Computed values

- alpha-Al2O3 (R-3c), Sb on Al's site, charge +2, no free-carrier scattering, 1e20 defects/cm³: PBEsol (partly with r2SCAN force constants) + T-matrix and Boltzmann transport (remark: the same calculation in r2SCAN missed its lab check on dopants that give free carriers; the defect's scattering is probably a little low) defect contribution to the mean phonon scattering rate at 2 THz 1.5 ns⁻¹, defect contribution to the mean phonon scattering rate at 3 THz 12 ns⁻¹, defect contribution to the mean phonon scattering rate at 4 THz 88 ns⁻¹, defect contribution to the mean phonon scattering rate at 6 THz 170 ns⁻¹, defect contribution to the mean phonon scattering rate at 8 THz 120 ns⁻¹, defect contribution to the mean phonon scattering rate at 12 THz 150 ns⁻¹
- OZn, H–Cu complex (H_i–Cu_Zn), most stable configuration of each charge state: HSE (remark: not checked against measurements) lowest eigenvalue of the elastic dipole tensor in charge state 0 (positive for lattice expansion) 4.1 eV, P_2 (q = 0), elastic dipole tensor eigenvalue with P_1 ≤ P_2 ≤ P_3 (positive for expansion) 6.7 eV, largest eigenvalue of the defect force-dipole tensor at charge 0 (positive when the defect expands the lattice) 7.9 eV
- the aqueous equilibrium [Cd(H2O)7]²⁺ + C5H7O2⁻ ⇌ [Cd(C5H7O2)(H2O)5]⁺ + 2 H2O, ligand, in any protonation state: acetylacetonate: r2SCAN-D4/SMD//B3LYP-D4 with no outer waters (remark: the same calculation in ωB97M-V/SMD missed its lab check; the method's mean absolute error on like measurements is 8.8 log units) log10 of the complex formation constant at 25 °C 9.1
- normal spinel Al2MgO4, La atom occupying an Al lattice site (La_Al): HSE ZPL (e⁻ capture at q = +1) 6.67 eV, Franck–Condon shift for electron capture at charge +1 0.88 eV, mean phonon energy of the q → q − 1 electron-capture transition with q = +1 75 meV, lower bound on the HR factor for electron capture at charge +1 11.7, configuration-coordinate crossing-point barrier for electron capture by the +1 charge state 9.47 eV, luminescence band maximum for radiative capture of an electron by the defect with charge +1 5.79 eV
- aqueous Si-Si bond oxidation reaction Si(OH)3-SiH3 + H2O2 (cluster model of silicon), 1 M etchant, +4 explicit H2O, multi-step oxidation: ωB97M-V/SMD//B3LYP-D4 (remark: this method missed its lab check) electronic energy change on forming the reactant complex from the isolated reactants -49.2 kJ mol⁻¹, ΔE_elec of TS1 (Si–O formation, H transfer) vs. separated reactants 14.7 kJ mol⁻¹, relative electronic energy of the adduct intermediate (separated reactants set to zero) 7.0 kJ mol⁻¹, electronic energy of the second transition state relative to the separated reactants (Si-O forms, Si-Si breaks, O-O breaks and 2 H transfers) 35.2 kJ/mol, electronic energy change from the isolated reactants to the product complex -600.5 kJ mol⁻¹
- bare CoSi2(111), ending in a Si-Co-Si trilayer, C atom (in C2H3O; bonded to 3 H and C) of reacted acetic acid (split into C2H3O (on Co and Si) and OH (on Si)), coverage 0.91 per nm²: RPBE ΔSCF on r2SCAN+rVV10 geometries (remark: its lab check passed, but had no case like this; other products may be lower) C 1s binding energy (referenced to the Fermi level, calibrated to one measured line) 284.40 eV
- gas-phase conversion of CuCl to Cu(OOH) via protonolysis by H2O2 with release of HCl: ωB97X-D3(BJ) ΔS_rxn at 298 K and 1 bar 6.5 J/(mol K), zero-point energy correction to the reaction enthalpy -12.4 kJ mol⁻¹
- wurtzite GaN (P63mc), Al on Ga's site next to a vacancy of Ga, charge -1, spin 1, about C1 symmetry, nucleus: N with 3 Ga at 1.92 to 1.93 Å, with the most spin, mean of 2 alike: HSE ¹⁴N HFC principal value A_ii (lowest in magnitude) -0.30 MHz, principal component of A(¹⁴N) with the second-largest magnitude -0.50 MHz, ¹⁴N hyperfine A-tensor eigenvalue with the largest absolute value 56.8 MHz, core-polarization correction to the ¹⁴N Fermi-contact hyperfine coupling -19.5 MHz